SrCa2Au (Pnma)
functional: GGA-PBEsol
volume: 33.7 Å³/atom